DFT results

1. CaGe2O5 (space group P-1), +3% uniaxial strain along [010]: PBE strain energy 4.640 meV/atom, uniaxial tensile stress (negative in compression) 4.501 GPa
2. ZrV2H4 (space group I41/a), +3.6% biaxial strain in the (110) plane, other dimensions held: MACE-MPA-0 (machine-learned potential) strain energy 24.41 meV/atom, average in-plane stress (σ_xx + σ_yy)/2 (tensile > 0) 11.90 GPa
3. zinc blende BiIn, -2.4% (110) biaxial strain, out-of-plane dimension fixed: PBE strain energy 10.47 meV/atom, average in-plane stress (σ_xx + σ_yy)/2 (tensile > 0) -1.846 GPa
4. trigonal PtK₂C₂ (space group P-3m1, trigonal), +2% (0001) biaxial strain, out-of-plane dimension fixed: PET-OMat-S+D3(BJ) (machine-learned potential) strain energy 3.661 meV/atom, average in-plane stress (σ_xx + σ_yy)/2 (tensile > 0) 1.188 GPa